DFT results

Calculations on NaSrZn2F8 (No. 82) with r²SCAN yield a Na-site V_zz of 0.19 ×10²¹ V/m², an EFG asymmetry parameter η at the Na site of 0.00, a size of the Na NMR quadrupolar coupling C_Q of 0.489 MHz, a highest nuclear quadrupole resonance frequency of sodium of 0.245 MHz, a Sr-site V_zz of 0.77 ×10²¹ V/m² and an EFG asymmetry parameter η at the Sr site of 0.00.